DFT results

TbTlSe₂ (space group R3̄m, No. 166), (112̄0) slab, slab thickness = 4.1 Å
functional: DFT (PBEsol)
E_vac − EF: 4.5 eV

Cd6HgSe7 (space group R3m), neutral Hg-on-Cd antisite (site 3 of 6), 42-atom cell, from the pure elements
functional: DFT (PBEsol)
E_form: 0.8 eV

BaO₃ (space group Aea2, No. 41), P-on-O substitution (P_O) (5-fold site), doped with 16.7% phosphorus
functional: RS-DDH
theoretical largest Eg near the Fermi energy: 2.545 eV
theoretical ε(lowest unoccupied) − ε(highest occupied): 2.545 eV
total spin magnetic moment of the cell: 1 μB
largest local magnetic moment (spin contribution): 0.120 μB

Pd₅CuAl₆ (space group P2/m, No. 10)
functional: vdW-DF-cx
average DOS within approximately ±0.4 eV of the Fermi level: 0.263 states/eV per atom

Ba₂AgHg₃Ga₆ (space group P6̄m2, No. 187)
functional: HSE12s
average DOS within approximately ±0.4 eV of the Fermi level: 0.322 states/eV per atom

InS, 2D sheet
functional: TM
VBM depth below vacuum: 6.4 eV

SnB2O3F2 (space group P31m), sheet, 1 layer
functional: rVV10
remark: doubtful
VBM depth below vacuum: 10.4 eV

ordered Cd₀.₅Zn₀.₅S (space group Pmm2, No. 25), neutral Zn on the Cd site (Zn_Cd) (site 2 of 2), calculated in a cell of 24 atoms
functional: r²SCANh
theoretical largest Eg near the Fermi energy: 2.531 eV
theoretical ε(lowest unoccupied) − ε(highest occupied): 2.531 eV

ordered Mg₀.₅Zn₂.₅Hf₂ (space group P4/mmm, No. 123), (110) slab, slab thickness = 6.9 Å
functional: PET-MAD-S 1.6 (machine-learned potential)
surface energy σ: 1.8 J/m²

LiNbO3-type ZnGeO₃ (space group R3c, No. 161), S-on-O substitution (S_O), substituted fraction x = 1/24
functional: DD-r²SCANH
theoretical largest Eg near the Fermi energy: 3.719 eV
theoretical ε(lowest unoccupied) − ε(highest occupied): 3.719 eV

RaCuB₂O₅ (space group C2, No. 5), neutral Cu self-interstitial (Cuᵢ), 27-atom cell, μi = μi(pure element)
functional: DFT (r2SCAN)
E_form: 1.8 eV

CsRbK2Pt2Te4 (space group C2)
functional: PET-OMat-S (machine-learned potential)
average volume per atom: 36 Å^3/atom

In₈P₃As₄Sb (space group R3m, No. 160), neutral vacant In site (Va_In) (site 8 of 8), calculated in a cell of 48 atoms
functional: r²SCAN+rVV10
remark: doubtful: the moment doesn't fit the electron count, so bands are partly filled on this k-mesh
total spin magnetic moment of the cell: 1.961 μB
largest local magnetic moment (spin contribution): 0.514 μB

Rh₄InSe₈ (space group F4̄3m, No. 216)
functional: BEEF-vdW
remark: doubtful: it includes the strain energy of another functional's geometry
E_f: -0.4 eV atom⁻¹

Y₄Pd₃Cu (space group Pmm2, No. 25), Sr-on-Y substitution (Sr_Y) (next to 7 Pd), substituted fraction x = 1/16
functional: DFT (PBEsol)
substitution energy E_sub: 0.9 eV

RuB (space group P6̄m2, No. 187), Zn-on-Ru substitution (Zn_Ru), doped with 12.5% zinc
functional: DFT (r2SCAN)
average DOS within approximately ±0.4 eV of the Fermi level: 0.232 states/eV per atom